cubic gallium monoarsenide (GaAs) (F4̄3m), interstitial zinc at the 90° Shockley partial with an gallium core, Burgers vector 1/6⟨112⟩, line along ⟨110⟩, glide plane (111), core structure: glide set, with the double-period reconstruction, one defect per 16.0 Å of line by HSE06 on r2SCAN geometries (remark: the same calculation in r2SCAN missed its lab check in Si; includes the potential of a charged line, which depends on the cell) -> binding energy to the dislocation in charge state +2 (positive = attractive) 1.46 eV